Compound & Symmetry & System & Theory & Depth of empty surface states below the conduction band minimum [eV] & Average surface stress (f$_{xx}$ + f$_{yy}$)/2 (positive in tension) [N/m] \\
\hline
Sr$_8$PtSi$_2$O$_{14}$ & C2 & (001) slab, SrO termination above O & r2SCAN & 1.13 & 0.1 \\
Te$_3$SeO$_8$ & P$\bar{1}$ & (100) slab, O termination above O, a half layer of Te and SeO & r2SCAN+rVV10 & 0.26 & 0.0 \\
CaAg$_2$ZrF$_8$ & I$\bar{4}$ & (100) slab, F termination above F and 2 F & r2SCAN & 0.21 & 0.0 \\
Mg$_4$MnO$_5$ & C2/m & (31$\bar{2}$) slab, Mg$_4$MnO$_5$ termination above Mg$_4$MnO$_5$ & r2SCAN+U & 0.93 & 3.6 \\
Zr$_2$N$_2$S & P6$_3$/mmc & (10$\bar{1}$2) slab, Zr termination above N & r2SCAN & 0.94 & 0.8 \\
columbite NiNb$_2$O$_6$ & - & (110) slab, O termination above O and NiNb & r2SCAN+U & 0.11 & -0.6 \\
SrMgCoF$_6$ & P$\bar{3}$1c & (10$\bar{1}$0) slab, Co (out of MgCo) termination above a half layer of F, a half layer of F, Mg (out of MgCo) and Sr$_2$F$_4$ & r2SCAN+U & 0.87 & 0.0 \\
zincblende BeS & - & (110) slab, BeS termination above BeS & r2SCAN & 0.27 & 0.4 \\